tetragonal CuEuOSe (P4/nmm), Zr on the Eu site (Zr_{Eu}), 1-in-8 replacement / DFT-PBEsol / ΔE_sub -1.21 eV
trigonal Pt2HfS3Se3 (P3m1), Te on the Se site (Te_{Se}) (site 2 of 3), 1-in-12 replacement / r2SCAN+rVV10 / ΔE_sub 1.04 eV
hexagonal AuNb2C (P6_3/mmc), N on the C site (N_{C}), 1-in-8 replacement / DFT-PBEsol / ΔE_sub -1.17 eV
AlB2-type MgB2 (P6/mmm), As substituting for Mg, 1 in 18 / vdW-DF3-opt1 (remark: doubtful: it includes the strain energy of another functional's geometry) / ΔE_sub 2.44 eV
tetragonal CoTa2 (I4/mcm), In on the Ta site (In_{Ta}), 1-in-16 replacement / hybrid DFT (HSE06) / ΔE_sub 0.93 eV
orthorhombic CuSiO3 (Pmma), Mo on the Cu site (Mo_{Cu}), 1-in-6 replacement / r2SCAN+rVV10 (remark: not the ground state) / ΔE_sub 0.85 eV
rhombohedral Bi2FeMgO6 (R3), Sb on the Bi site (Sb_{Bi}) (site 2 of 2), 1-in-8 replacement / hybrid DFT (HSE06) (remark: doubtful: the run may have ended in a false, metastable or unconverged electronic or spin state) / ΔE_sub -3.46 eV
rhombohedral SnNi5 (R32), Zn on the Ni site (Zn_{Ni}) (next to 9 Ni and 3 Sn), 1-in-20 replacement / DFT (LDA) (remark: doubtful: it includes the strain energy of another functional's geometry) / ΔE_sub -0.21 eV